## calcium metavanadate(001) surface in C2/c, 5.6-Å-thick slab
PBEsol results
electron affinity: 5.52 eV

## Ag2 Cu2 Pt3 in C2/m
r2SCAN results
near-Fermi-level density of states (DOS, window half-width ≈ 0.4 eV): 0.519 states/eV per atom

## Ba1 Ca8 Sr4(001) surface in C2/m, 16.4-Å-thick slab
PBEsol results
near-Fermi-level density of states (DOS, window half-width ≈ 0.2 eV): 1.265 states/eV per atom

## HfZr2PtTe8 in P3m1
SOGGA results
near-Fermi-level density of states (DOS, window half-width ≈ 0.4 eV): 0.319 states/eV per atom

## Ca3AsP2 in P-62m, neutral N interstitial, 36-atom cell
r2SCAN+rVV10 results
net spin magnetisation per cell: 0.989 Bohr magnetons
largest on-site spin moment: 0.187 Bohr magnetons

## Br1 Cs2 I5 Ta1 in I4mm, Te substitutional on Br, substituted fraction x = 1/4
r2SCAN results
near-Fermi-level density of states (DOS, window half-width ≈ 0.4 eV): 0.662 states/eV per atom

## Ge1 Mg3 Pt12 in P4/mmm
HSE06 results
near-Fermi-level density of states (DOS, window half-width ≈ 0.4 eV): 0.546 states/eV per atom

## β-MoGe2 in I4/mmm, Nb substituting for Ge, 1 in 18
PBEsol results
near-Fermi-level density of states (DOS, window half-width ≈ 0.4 eV): 0.312 states/eV per atom

## Pb5 S1 Se5 Sn1 in P1, neutral missing Se atom (site 2 of 5), 36 atoms per supercell, pure elements as reference
LDA results
remark: doubtful: it includes the strain energy of another functional's geometry
defect formation enthalpy ΔH_f: 2.69 eV

## C4 Cu4 Lu3 Y1 in I-42m
r2SCAN+SOC results
ΔH_f: -0.32 eV per atom

## La2 Si1 Zn1 in P21/m
vdW-DF3-opt1 results
remark: doubtful: it includes the strain energy of another functional's geometry
ΔH_f: -0.52 eV per atom

## Ca2Sc2AlSe6 in C2/m
SG4 results
ΔH_f: -1.56 eV per atom

## Mg1 O5 V2 in Cmcm
r2SCAN results
magnetic moment: 0.25 μ_B/atom

## HfRuRhIn in F-43m, neutral Hf vacancy, 32-atom cell, from the pure elements
HSE06 results
remark: doubtful: it includes the strain energy of another functional's geometry
defect formation enthalpy ΔH_f: 5.77 eV

## ordered Rb0.2K0.8F(100) surface in C2/m, 11.0-Å-thick slab
PBEsol results
VBM depth below vacuum: 5.29 eV

## Al1 Pt3 in P4/mbm
BLYP results
near-Fermi-level density of states (DOS, window half-width ≈ 0.4 eV): 0.536 states/eV per atom